[LDA] GeNi6Ga in P4/mmm: electronic density of states near the Fermi level (within about 0.2 eV) = 1.082 states/eV per atom, maximum site-projected spin moment = 0.000 μB